We ran optB86b-vdW on a bilayer of α-In2Se3-type In2S3 (fourfold side down) on α-In2Se3-type In2S3 (fourfold side up) midway between AcBbA BcCaB and AcBbA CaAbC stacking (in-plane lattice strained +4% along both axes, site letters run upward, cations lowercase and anions uppercase) (remark: not checked against measurements) and found that its energy relative to AcBbA BcCaB stacking is 28.73 meV per unit cell and its interlayer spacing between the facing atomic planes is 3.040 Å.